{"formula": "amorphous oxide of In and Zn in the atomic ratio 1:2", "case": "O atom (bonded to 1 In and 3 Zn; 2.53 Å from the defect) at interstitial H (charge -1; as H on metal; nearest metals Zn at 1.6 Å, Zn at 1.8 Å, Zn at 2.5 Å, In at 2.9 Å and Zn at 3.3 Å)", "xc": "DFT (r2SCAN)", "remark": "not checked against measurements; a learned potential made the glass; usually not the lowest form at this charge; without the cell's charged background, about 0.2 eV higher per unit of positive charge; with the core hole its sign may differ", "ΔEB(O 1s, initial state) with respect to the pristine-film O average [eV]": -0.29, "initial-state contribution to the O 1s binding energy shift, referenced to the same atom with no defect present [eV]": -0.28}
{"formula": "amorphous oxide with a metal composition of In:Ga:Zn = 1:4:1", "case": "O atom (bonded to 3 Ga; 2.66 Å from the defect) at interstitial H (charge -1; as a hydroxyl; nearest metals Ga at 2.4 Å, Zn at 2.4 Å, Ga at 2.5 Å, Ga at 2.5 Å and In at 2.8 Å)", "xc": "DFT (r2SCAN)", "remark": "not checked against measurements; a learned potential made the glass; metals trap two of the electrons, and in HSE06 such forms are almost never as stable as charge +1; without the cell's charged background, about 0.2 eV higher per unit of positive charge; with the core hole its sign may differ", "ΔEB(O 1s, initial state) with respect to the pristine-film O average [eV]": 0.26, "initial-state contribution to the O 1s binding energy shift, referenced to the same atom with no defect present [eV]": -0.12}
{"formula": "amorphous oxide of In and Ga in the atomic ratio 1:1", "case": "O atom (bonded to 3 In; 2.45 Å from the defect) at an O vacancy (charge +2; the missing O was bonded to 3 In and 1 Ga; nearest metals In at 2.4 Å, In at 2.4 Å, Ga at 2.5 Å, In at 2.6 Å and Ga at 3.1 Å)", "xc": "DFT (r2SCAN)", "remark": "not checked against measurements; a learned potential made the glass; includes a lasting rearrangement of the glass; without the cell's charged background, about 0.2 eV higher per unit of positive charge; with the core hole its sign may differ", "ΔEB(O 1s, initial state) with respect to the pristine-film O average [eV]": -0.03, "initial-state contribution to the O 1s binding energy shift, referenced to the same atom with no defect present [eV]": 0.46}
{"formula": "amorphous oxide of Ga and Zn in the atomic ratio 1:1", "case": "O atom (bonded to 2 Ga and 2 Zn; to 2 Ga and 1 Zn without the defect; 2.44 Å from the defect) at an O vacancy holding two H (charge +2; as one H on metal and a hydroxyl; the missing O was bonded to 2 Ga and 1 Zn; nearest metals Ga at 1.7 Å, Ga at 1.9 Å, Zn at 2.3 Å, Zn at 2.7 Å and Ga at 3.4 Å)", "xc": "DFT (r2SCAN)", "remark": "not checked against measurements; a learned potential made the glass; without the cell's charged background, about 0.2 eV higher per unit of positive charge; with the core hole its sign may differ", "ΔEB(O 1s, initial state) with respect to the pristine-film O average [eV]": 0.78, "initial-state contribution to the O 1s binding energy shift, referenced to the same atom with no defect present [eV]": 0.55}
{"formula": "amorphous oxide of Ga and Zn in the atomic ratio 2:1", "case": "O atom (bonded to 2 Ga and 1 Zn; to 3 Ga and 1 Zn without the defect; 2.59 Å from the defect) at an O vacancy (charge +2; the missing O was bonded to 2 Ga and 1 Zn; nearest metals Ga at 2.1 Å, Zn at 2.1 Å, Ga at 2.5 Å, Zn at 2.8 Å and Ga at 3.1 Å)", "xc": "DFT (r2SCAN)", "remark": "not checked against measurements; a learned potential made the glass; includes a lasting rearrangement of the glass; without the cell's charged background, about 0.2 eV higher per unit of positive charge; with the core hole its sign may differ", "ΔEB(O 1s, initial state) with respect to the pristine-film O average [eV]": -0.14, "initial-state contribution to the O 1s binding energy shift, referenced to the same atom with no defect present [eV]": -0.56}
{"formula": "amorphous oxide of In and Ga in the atomic ratio 1:5", "case": "O vacancy holding two H (charge 0)", "xc": "DFT (r2SCAN)", "remark": "not checked against measurements; a learned potential made the glass; with the core hole its sign may differ; some sites include a lasting rearrangement of the glass", "initial-state O 1s BE shift (avg. over O within 4 Å of the defect vs. same atoms without it, avg. of 8 sites) [eV]": -0.04, "initial-state ΔEB(O 1s) (mean for the defect's O neighbors within 4 Å, referenced to the same atoms in the defect-free cell, lowest of 8 sites) [eV]": -0.12, "initial-state O 1s core-electron binding energy shift (ΔCEBE) from the same atoms in the defect-free host, averaged over O within 4 Å of the defect, maximum of 8 sites sampled [eV]": 0.05, "scatter (1σ) of the initial-state O 1s binding-energy shift among 8 sites, each averaged over the O within 4 Å of the defect, relative to the same atoms without it [eV]": 0.07}
{"formula": "amorphous oxide with a metal composition of In:Ga:Zn = 3:2:1", "case": "O atom (bonded to 1 In and 2 Ga; 3.17 Å from the defect) at interstitial H (charge -1; as H on metal; nearest metals Zn at 1.8 Å, In at 1.8 Å, In at 2.7 Å, Zn at 3.3 Å and Zn at 3.3 Å)", "xc": "DFT (r2SCAN)", "remark": "not checked against measurements; a learned potential made the glass; usually not the lowest form at this charge; without the cell's charged background, about 0.2 eV higher per unit of positive charge; with the core hole its sign may differ", "ΔEB(O 1s, initial state) with respect to the pristine-film O average [eV]": 0.10, "initial-state contribution to the O 1s binding energy shift, referenced to the same atom with no defect present [eV]": 0.01}
{"formula": "amorphous oxide with a metal composition of In:Ga:Zn = 10:1:1", "case": "O atom (neighbours In at 2.12 Å (which has 5 O), Ga at 2.12 Å (5 O), In at 2.24 Å (5 O), In at 2.29 Å (6 O); 2.77 Å from the defect) at interstitial H (charge -1; as H on metal; nearest metals In at 1.8 Å, In at 2.6 Å, In at 2.9 Å, In at 3.0 Å and In at 3.1 Å)", "xc": "DFT (r2SCAN)", "remark": "not checked against measurements; a learned potential made the glass; the structure isn't a minimum in HSE06; usually not the lowest form at this charge; without the cell's charged background, about 0.2 eV higher per unit of positive charge; with the core hole its sign may differ", "ΔEB(O 1s, initial state) with respect to the pristine-film O average [eV]": 0.44, "initial-state contribution to the O 1s binding energy shift, referenced to the same atom with no defect present [eV]": 0.60}
{"formula": "amorphous oxide with a metal composition of In:Ga:Zn = 4:1:1", "case": "O atom (bonded to 2 In and 1 Ga; 3.99 Å from the defect) at an O vacancy with one H 3.5 Å away (charge -1; as H on metal; the missing O was bonded to 2 In and 1 Ga; the metals nearest to the vacant site are In at 1.7 Å, In at 1.8 Å, In at 2.1 Å, In at 3.0 Å and In at 3.6 Å)", "xc": "DFT (r2SCAN)", "remark": "not checked against measurements; a learned potential made the glass; it may ionize in a larger cell; metals trap two of the electrons, and in HSE06 such forms are almost never as stable as charge +1; without the cell's charged background, about 0.2 eV higher per unit of positive charge; with the core hole its sign may differ", "ΔEB(O 1s, initial state) with respect to the pristine-film O average [eV]": 0.17, "initial-state contribution to the O 1s binding energy shift, referenced to the same atom with no defect present [eV]": 0.03}
{"formula": "amorphous oxide with a metal composition of In:Ga:Zn = 2:1:3", "case": "O atom (bonded to 2 In and 1 Zn; 3.83 Å from the defect) at an O vacancy holding one H (charge +1; as H on metal; the missing O was bonded to 3 In; nearest metals In at 2.1 Å, In at 2.2 Å, In at 2.6 Å, Ga at 2.7 Å and Ga at 3.2 Å)", "xc": "DFT (r2SCAN)", "remark": "not checked against measurements; a learned potential made the glass; without the cell's charged background, about 0.2 eV higher per unit of positive charge; with the core hole its sign may differ", "ΔEB(O 1s, initial state) with respect to the pristine-film O average [eV]": 0.37, "initial-state contribution to the O 1s binding energy shift, referenced to the same atom with no defect present [eV]": 0.12}
{"formula": "amorphous In-Ga-Zn oxide (In:Ga:Zn = 3:1:2)", "case": "O atom (bonded to 1 In, 1 Ga and 1 Zn; 2.95 Å from the defect) at an O vacancy (charge 0; the missing O was bonded to 3 In and 1 Ga; nearest metals In at 1.5 Å, Ga at 1.8 Å, In at 2.3 Å, In at 2.4 Å and Zn at 3.0 Å)", "xc": "DFT (r2SCAN)", "remark": "not checked against measurements; a learned potential made the glass; it may ionize in a larger cell; with the core hole its sign may differ", "ΔEB(O 1s, initial state) with respect to the pristine-film O average [eV]": 0.02, "initial-state contribution to the O 1s binding energy shift, referenced to the same atom with no defect present [eV]": 0.13}
{"formula": "amorphous oxide of In and Zn in the atomic ratio 1:3", "case": "O atom (neighbours Zn at 1.89 Å (which has 4 O), Zn at 1.94 Å (3 O), In at 2.08 Å (5 O); 2.73 Å from the defect) at an O vacancy with one H 3.0 Å away (charge -1; as H on metal; the missing O was bonded to 1 In and 3 Zn; the metals nearest to the vacant site are Zn at 1.4 Å, Zn at 1.5 Å, In at 2.1 Å, Zn at 2.5 Å and Zn at 3.2 Å)", "xc": "DFT (r2SCAN)", "remark": "not checked against measurements; a learned potential made the glass; it may ionize in a larger cell; metals trap two of the electrons, and in HSE06 such forms are almost never as stable as charge +1; without the cell's charged background, about 0.2 eV higher per unit of positive charge; with the core hole its sign may differ", "ΔEB(O 1s, initial state) with respect to the pristine-film O average [eV]": -0.85, "initial-state contribution to the O 1s binding energy shift, referenced to the same atom with no defect present [eV]": -1.14}
{"formula": "amorphous In-Zn oxide (In:Zn = 5:1)", "case": "O atom (bonded to 3 In; to 4 In without the defect; 3.67 Å from the defect) at interstitial H (charge -1; as a hydroxyl; nearest metals In at 2.5 Å, In at 2.5 Å, In at 2.6 Å, In at 2.9 Å and In at 2.9 Å)", "xc": "DFT (r2SCAN)", "remark": "not checked against measurements; a learned potential made the glass; the structure isn't a minimum in HSE06; it may ionize in a larger cell; metals trap two of the electrons, and in HSE06 such forms are almost never as stable as charge +1; includes a lasting rearrangement of the glass; without the cell's charged background, about 0.2 eV higher per unit of positive charge; with the core hole its sign may differ", "ΔEB(O 1s, initial state) with respect to the pristine-film O average [eV]": -0.06, "initial-state contribution to the O 1s binding energy shift, referenced to the same atom with no defect present [eV]": 0.00}
{"formula": "amorphous Ga2O3", "case": "O atom (bonded to 3 Ga; 2.62 Å from the defect) at an O vacancy holding one H (charge +1; as H on metal; the missing O was bonded to 3 Ga; nearest metals Ga at 1.9 Å, Ga at 2.1 Å, Ga at 2.1 Å, Ga at 3.0 Å and Ga at 3.2 Å)", "xc": "DFT (r2SCAN)", "remark": "not checked against measurements; a learned potential made the glass; without the cell's charged background, about 0.2 eV higher per unit of positive charge; with the core hole its sign may differ", "ΔEB(O 1s, initial state) with respect to the pristine-film O average [eV]": 0.05, "initial-state contribution to the O 1s binding energy shift, referenced to the same atom with no defect present [eV]": 0.11}
{"formula": "amorphous In-Ga-Zn oxide (In:Ga:Zn = 2:1:2)", "case": "O atom (bonded to 3 In; 2.66 Å from the defect) at an O vacancy holding two H (charge 0; as two H on metals; the missing O was bonded to 1 In, 1 Ga and 1 Zn; nearest metals Ga at 1.7 Å, Zn at 2.1 Å, In at 2.2 Å, Zn at 3.4 Å and Ga at 3.5 Å)", "xc": "DFT (r2SCAN)", "remark": "not checked against measurements; a learned potential made the glass; with the core hole its sign may differ", "ΔEB(O 1s, initial state) with respect to the pristine-film O average [eV]": -0.57, "initial-state contribution to the O 1s binding energy shift, referenced to the same atom with no defect present [eV]": -0.24}
{"formula": "amorphous oxide of In and Zn in the atomic ratio 2:1", "case": "O atom (bonded to 1 In and 3 Zn; 3.02 Å from the defect) at an O vacancy holding two H (charge 0; as two H on metals; the missing O was bonded to 1 In and 2 Zn; nearest metals Zn at 2.0 Å, In at 2.1 Å, Zn at 2.3 Å, In at 3.4 Å and In at 3.4 Å)", "xc": "DFT (r2SCAN)", "remark": "not checked against measurements; a learned potential made the glass; with the core hole its sign may differ", "ΔEB(O 1s, initial state) with respect to the pristine-film O average [eV]": -0.45, "initial-state contribution to the O 1s binding energy shift, referenced to the same atom with no defect present [eV]": -0.15}